DFT results

Q: What does r²SCAN0 give for chalcopyrite copper aluminum selenide [I-42d] (uniaxially strained by +0.5% along [001]) (remark: doubtful: the differences between the cells may be largely numerical noise or rounding)?
A: The calculated minimum direct energy gap is 3.270 eV.
Measurements on unstrained CuAlSe2 (chalcopyrite, I-42d) find a band gap of 2.7 eV (direct).

Task: estimate the PBEsol result for double perovskite Ba2ZnUO6.
Answer: calculated minimum direct energy gap 1.738 eV

Q: What does SCAN give for CsKPdSe2 [Imm2]?
A: The calculated minimum direct energy gap is 1.679 eV.

Task: estimate the AM05 result for CaH2 (calcium dihydride) [P42/mnm].
Answer: calculated minimum direct energy gap 2.758 eV

Q: What does HSE06@PBE give for MgPbSSe [P-6m2] (+0.8% biaxial strain in the (0001) plane)?
A: The calculated minimum direct energy gap is 1.394 eV.

Task: estimate the HSE06 result for Hg2Cd4S3Se3 [P3m1] (lattice fixed to that of Hg2Zn4S3Se3).
Answer: calculated minimum direct energy gap 1.238 eV and hole effective mass (harmonic mean over directions) 0.281 m_e

Task: estimate the HSE06 result for famatinite Cu3SbS4 [I-42m] (uniaxially strained by +1% along [001]) (remark: doubtful).
Answer: calculated minimum direct energy gap 0.464 eV
In the lab, unstrained Cu3SbS4 (famatinite, I-42m) shows a band gap of 0.74 eV (298 K).

Q: What does HSE12 give for TiNBr (titanium nitride bromide) [R-3m]?
A: The calculated minimum direct energy gap is 2.659 eV.

Q: What does HSE06 give for Si3GeC4 [Amm2] (at 6 GPa)?
A: The calculated minimum direct energy gap is 3.566 eV.

Task: estimate the DD-r²SCANH result for AgAlFBr3 [P1].
Answer: calculated minimum direct energy gap 6.258 eV

Q: What does DD-r²SCANH give for C16H11IS [P1]?
A: The calculated minimum direct energy gap is 3.297 eV.

Task: estimate the B1WC result for Ba2LaNbO6 [C2/m] (uniaxially strained by +3% along [010]).
Answer: calculated minimum direct energy gap 4.556 eV